amorphous InGaZnO4 of low density (5.24 g/cm³), In atom (bonded to 6 O at 2.05 to 2.56 Å), defect-free, quenched sample 5 | r2SCAN with semicore states (remark: such values missed their lab check, which had only other elements; a learned potential made the glass) | ¹¹⁵In NMR quadrupolar coupling parameter C_Q: -262 MHz